Within r²SCAN, Y4B (Cmcm) is found to have a density of 4.45 g/cm³, an energy above competing phases of 82 meV/atom, a cohesive energy of 4.64 eV/atom and a states at Fermi level of 0.70 per eV per atom.
ScMg3TiSb4 (P3) was studied in r2SCAN+rVV10, where its density equals 4.71 g/cm³, its energy above competing phases equals 60 meV/atom, its cohesive energy equals 3.46 eV/atom and its states at Fermi level equals 0.20 per eV per atom.